- Ge–Si oxidation by HO2⁻(aq) in SiGe modeled as the Ge(GeH3)2(OH)-SiH3 cluster, multistep oxidation in 1 M etchant with 3 extra explicit solvent waters: PBE0-D3(BJ)/SMD//B3LYP-D4 (remark: this method missed its lab check; the change with temperature is unreliable; a lower path may exist; ωB97M-V's barriers for Ge and SiGe are far above those from measured etch rates) log10(k_Eyring/s⁻¹) per bond at 80 °C with 1 mol/L etchant 7.1
- Pt_3 on Ru(0001)-(2×2)-O (0.25 ML, hcp sites), minimum-energy configuration found, non-reacted with the surface: r2SCAN+rVV10 (remark: this method missed its lab check; the program warned about an electronic state; the slab's magnetism may be an artefact) energy per atom to break the cluster up completely into isolated adatoms on the surface 0.33 eV, formation energy per atom relative to the bulk metal 0.89 eV, average binding energy per atom of the supported cluster, free-atom reference (positive = bound) 5.22 eV
- amorphous mixed oxide of indium, gallium and zinc in the atomic proportions 3:1:1, Zn atom (neighbours O at 1.98, 1.98 and 2.00 Å; H at 1.82 Å; nearest metal In at 3.11 Å; 1.82 Å from the defect) at an O vacancy holding two H (charge +1; as two H on metals; the missing O was bonded to 1 In and 3 Zn; nearest metals Zn at 2.0 Å, Zn at 2.1 Å, In at 2.2 Å, Zn at 2.8 Å and Zn at 3.3 Å): r²SCAN (remark: a learned potential made the glass; the structure isn't a minimum in HSE06; the isotropic part lacks core polarization; this form is never the stable one in HSE06) contact hyperfine coupling to the Zn-67 nucleus -18.7 MHz, principal value of A(⁶⁷Zn) with the smallest magnitude -6.4 MHz, intermediate-magnitude principal value of the ⁶⁷Zn hyperfine tensor -21.8 MHz, largest-magnitude ⁶⁷Zn A-tensor principal component -27.7 MHz
- gas-phase dissociative ionization e⁻ + Ru(Me-amd)(CO) → Ru(Me-amd) + CO⁺ + 2 e⁻, Me-amd: N,N'-dimethylacetamidinato: ωB97M-V//ωB97X-D3(BJ) (remark: not checked against measurements; a ground state's spin is unsure) thermochemical threshold at 0 K 16.57 eV